Computed values

[r2SCAN+D3(BJ)] CdSnGeZnO4 in Pm: softest optical mode frequency at q = 0 (negative if unstable) = 59.40 cm^-1
[MACE-MPA-0 (machine-learned potential)] RbNaOsO4 in I-4: softest optical mode frequency at q = 0 (negative if unstable) = 75.91 cm^-1
[SOGGA11] BaSiN2 in I-42d, +2.4% biaxial strain parallel to (110): softest optical mode frequency at q = 0 (negative if unstable) = 62.86 cm^-1, mean electronic dielectric constant ε∞ = 5.959, zero-frequency electronic refractive index (directional average) = 2.441
[PET-MAD-S 1.6 (machine-learned potential)] Cu2HgTiSSe3 in Cm: softest optical mode frequency at q = 0 (negative if unstable) = 36.88 cm^-1
[rVV10] GeSb2S4 in R-3m, -3% biaxial strain in the (0001) plane, other dimensions held: softest optical mode frequency at q = 0 (negative if unstable) = 43.20 cm^-1
[HSE06] PtS (platinum monosulfide) in P42/m, +1.5% biaxial strain parallel to (001), zero out-of-plane strain: softest optical mode frequency at q = 0 (negative if unstable) = 83.82 cm^-1
[PBEsol] Zn2PtO4 in Cmmm: softest optical mode frequency at q = 0 (negative if unstable) = 62.92 cm^-1
[HSE06] K2MnCl4Br2 in I4/mmm, +2.4% biaxial strain parallel to (001), zero out-of-plane strain: softest optical mode frequency at q = 0 (negative if unstable) = -32.52 cm^-1
[PBEsol] stannite Cu2ZnSiTe4, +2.4% biaxial strain parallel to (100): softest optical mode frequency at q = 0 (negative if unstable) = 54.83 cm^-1
[r2SCAN] ordered AlAs0.2Sb0.8 in R3m, at a pressure of 1.5 GPa: softest optical mode frequency at q = 0 (negative if unstable) = 40.27 cm^-1, κl,avg (300 K) = 37.49 W/m-K, 300 K lattice thermal conductivity (LTC) transverse to the c axis = 41.44 W/m-K, mean κ_lat of the monoisotopic crystal at T = 300 K = 38.31 W/m-K
[PET-MAD-S 1.6+D3(BJ) (machine-learned potential)] KCdSbI5Br in P1: softest optical mode frequency at q = 0 (negative if unstable) = 21.24 cm^-1
[PET-OMAD-S (machine-learned potential)] Li2O (lithia) in Fm-3m: softest optical mode frequency at q = 0 (negative if unstable) = 442.4 cm^-1
[r2SCAN] ScZr2MgN in P4/mmm, +0.8% biaxial strain parallel to (001): softest optical mode frequency at q = 0 (negative if unstable) = 183.5 cm^-1
[BLYP] KLi2P in R3m: softest optical mode frequency at q = 0 (negative if unstable) = 63.25 cm^-1
[PET-OMAD-S (machine-learned potential)] TiNbVBi in I4/mmm: softest optical mode frequency at q = 0 (negative if unstable) = 60.93 cm^-1
[PBEsol] L12 NbRh3, +3% biaxial strain parallel to (110): softest optical mode frequency at q = 0 (negative if unstable) = 107.8 cm^-1